First-principles data

At the SevenNet-l3i5+D3(BJ) (machine-learned potential) level, niobium sesquioxide (space group R-3, rhombohedral) shows an energy of formation of -2.24 eV/atom. According to r²SCAN, the Ti-Mo-W-Rh compound Ti6Mo3WRh2 (space group I4mm, tetragonal) has a calculated band gap of 0.00 eV. At the TM level, the Mg-Zn-Fe-Pd compound MgZnFe2Pd12 (space group I4/mmm, tetragonal) (remark: doubtful: it includes the strain energy of another functional's geometry) shows an energy of formation of -0.23 eV/atom. At the MACE-MPA-0 (machine-learned potential) level, BaPbRu2O6 (barium lead ruthenium oxide) (space group P3m1, trigonal) shows an energy of formation of -1.50 eV/atom.